- Ba8IrPtAu2 [P2/m], (010) surface, ending in half a plane of Ba2Pt over Ba2Au: r2SCAN surface energy 0.51 J m-2
- Zn₂SnSiAs₄(101) surface [I4̄2m, no. 121], outermost layer half a plane of Sn, subsurface As: r2SCAN surface energy 0.84 J m-2
- Pt12Si5 [I4/m], (110) surface, ending in Pt over Si: r2SCAN surface energy 1.28 J m-2
- YScPd [Pnma], (100) surface, ending in Pd over Sc: r2SCAN surface energy 1.35 J m-2
- Ti2Pt2AlSb [I-42d], (001) surface, ending in half a plane of Pt over Ti2AlSb: r2SCAN surface energy 2.11 J m-2
- Zr₅Sn₃B(0001) surface [P6₃/mcm, no. 193], outermost layer half a plane of Zr₂B, subsurface Zr₃Sn₃: r2SCAN surface energy 1.65 J m-2
- K₃P(101̄0) surface [P6₃/mmc, no. 194], outermost layer half a plane of K, subsurface K₂P: r2SCAN+rVV10 surface energy 0.28 J m-2
- La2BiN [P4/nmm], (001) surface, ending in La over Bi: r2SCAN+rVV10 surface energy 0.45 J m-2
- LiIrSn₄(001) surface [I4/mcm, no. 140], outermost layer half a plane of Li, subsurface 2 Sn: r2SCAN surface energy 0.55 J m-2
- MoPt₃Si₄(100) surface [Pnma, no. 62], outermost layer 0.5 Pt (out of MoPt₃), subsurface 0.5 Si (out of 2 Si), 1.5 Si (out of 2 Si), MoPt₂.₅ (out of MoPt₃) and 2 Si: r2SCAN surface energy 2.10 J m-2
- SmCrB₄(100) surface [Pbam, no. 55], outermost layer B, subsurface B and SmCrB: r2SCAN surface energy 2.85 J m-2
- V₃CP(100) surface [Cmcm, no. 63], outermost layer V₃CP, subsurface V₃CP: r2SCAN surface energy 2.92 J m-2